First-principles data

Compound; Symmetry; System; Theory; Result
CdMgSe10Zn8; P3m1; -1.5% (10-10) biaxial strain; PET-OMAD-S (machine-learned potential); mean atomic volume 23 A^3/atom
Nb2WTiO8; Pm; -; r2SCAN meta-GGA; formation enthalpy -2.7 eV/atom
ZrGeO4; Cmmm; -; SevenNet-l3i5+D3(BJ) (machine-learned potential); lowest Γ-point phonon frequency excluding acoustic modes (imaginary reported as negative) 129.1 cm⁻¹
IrLi2O6Re; R3; +1% (0001) biaxial strain; DFT (PBEsol); "strain energy 0.999 meV per atom; mean in-plane stress (negative in compression) 1.909 GPa"